First-principles data

Rb2CuAuBr2Cl4 (I4/mmm, no. 139) was studied in r²SCAN+rVV10, where its E_hull equals 30 meV/atom, its cohesive energy per atom equals 3.01 eV/atom, its ρ equals 4.51 g/cc and its formation energy E_f calculated with spin–orbit coupling (SOC) equals -1.227 eV/atom.